Formula, Space group, Method, Result
HfTeS4, C2/m, r2SCAN+rVV10, distance between the nearest hafnium and sulfur atoms 2.56 angstrom; distance between the nearest tellurium and sulfur atoms 2.64 angstrom
TiTe4, P4/mcc, r2SCAN+rVV10, distance between the nearest titanium and tellurium atoms 2.88 angstrom
Ag2CoScF7, Imma, r2SCAN+U, distance between the nearest cobalt and fluorine atoms 1.99 angstrom; distance between the nearest scandium and fluorine atoms 2.00 angstrom; distance between the nearest silver and fluorine atoms 2.34 angstrom
Hg2ZnF8, P-1, r2SCAN+rVV10, distance between the nearest zinc and fluorine atoms 1.94 angstrom; distance between the nearest mercury and fluorine atoms 2.05 angstrom